r2SCAN meta-GGA gives a Zn atom (bonded to 4 O; 2.32 Å from the defect) at interstitial H (charge +1; as a hydroxyl; nearest metals Zn at 2.3 Å, Zn at 2.4 Å, In at 2.6 Å, In at 2.8 Å and In at 2.9 Å) in amorphous In-Zn oxide (In:Zn = 1:3) (remark: such values missed their lab check; a learned potential made the glass) a quadrupole coupling C_Q of ⁶⁷Zn of 17.3 MHz and a field-gradient asymmetry η of 0.29.
rev-vdW-DF2//r2SCAN+rVV10 predicts that the reaction I* + H* → HI(g) (recombinative desorption) at facing atoms of two dimer rows (Si-I and Si-H) on Si(001)-(2×1), bare except at the reaction site (2.36 nm² surface cell) (remark: not checked against measurements; a state with two lone dangling bonds may have a lower, spin-polarized form) has a reaction energy (to the separated products) of 2.38 eV.